DFT results

crystal & symmetry & method & calculated smallest direct gap [eV] \\
\hline
ordered W$_{0.5}$Mo$_{0.5}$STe & P2/m & r2SCAN+D3(BJ) & 1.206 \\